When substitutional antimony on an palladium site in a-Pd80Si20 (mean over sites) is calculated with PBEsol on r²SCAN geometries (remark: not checked against measurements; a learned potential made the glass; some hops differ from the host atom's; sites were chosen for an easy hop of the host's atom), the binding energy with an adjacent palladium vacancy, positive when binding is favorable is 0.26 eV. We ran PBEsol on r²SCAN geometries on substitutional indium on an palladium site in a-Pd80Si20 (mean over sites) (remark: not checked against measurements; a learned potential made the glass; only 2 sites gave a value; sites were chosen for an easy hop of the host's atom) and found that its binding energy with an adjacent palladium vacancy, positive when binding is favorable is 0.16 eV.